DFT results

crystal, case, method, remark, result
the transition state of the gas-phase protolysis Rh(EtCp)(CO)2 + CH3CH2OH → Rh(CH3CH2O)(CO)2 + EtCpH, singlet path; EtCpH: 1-ethylcyclopentadiene, ωB97X-D3(BJ), -, magnitude of the imaginary frequency 849 cm-1; total Hirshfeld charge on the first reactant's atoms 0.12 e
Hf(N(CH3)2)(NH3)Cp adsorbed on Hf/N-terminated HfN(100), -, RPBE//rev-vdW-DF2, the same calculation in rev-vdW-DF2 missed its lab check, "formation energy (against Hf(s), CH4(g), NH3(g) and H2(g)) 7.83 eV"
non-polar orthorhombic (Pbcn) HfO2 with N on 3.12% of the anion sites and F on 3.12% of the anion sites, "stress-free, Hf32O60N2F2 cell", GGA-PBEsol, not checked against measurements, energy relative to the polar Pca21 phase 83.8 meV per formula unit
Ga-substituted polar orthorhombic Hf0.75Zr0.25O2 with Ga on 12.5% of cation sites and 3.12% of the O sites vacant to compensate it, "stress-free, one quasi-random Hf21Zr7Ga4O62 cell, uniform polarization reversal with the polar and spacer layers swapping roles", HSE06 on r2SCAN+rVV10 geometries, not checked against measurements, switching barrier 62.8 meV per formula unit